DFT results

1. Mn3Pd5 (Cmmm): r2SCAN elongation of the Wulff polyhedron 1.019, flatness of the equilibrium crystal habit 1, mean surface energy of the equilibrium morphology 1.64 J/m2, 5 nm particle formation energy -0.285 eV per atom, equilibrium morphology sphericity 0.94
2. CaNiIn2 (Cmcm): r2SCAN elongation of the Wulff polyhedron 1.01, flatness of the equilibrium crystal habit 1.23, Wulff area ratio A_{hkl}/A_total for the dominant form 32 %, mean surface energy of the equilibrium morphology 0.91 J/m2, 5 nm particle formation energy -0.288 eV per atom, equilibrium morphology sphericity 0.94
3. Sr3GdRhO6 (R-3c): r2SCAN elongation of the Wulff polyhedron 1.81, flatness of the equilibrium crystal habit 1, Wulff area ratio A_{hkl}/A_total for the dominant form 51 %, mean surface energy of the equilibrium morphology 1.15 J/m2, 5 nm particle formation energy -2.642 eV per atom, equilibrium morphology sphericity 0.897
4. Sc2SnO2 (I4/mmm): r²SCAN+rVV10 elongation of the Wulff polyhedron 1.11, flatness of the equilibrium crystal habit 1, Wulff area ratio A_{hkl}/A_total for the dominant form 51 %, mean surface energy of the equilibrium morphology 0.97 J/m2, 5 nm particle formation energy -2.589 eV per atom, equilibrium morphology sphericity 0.90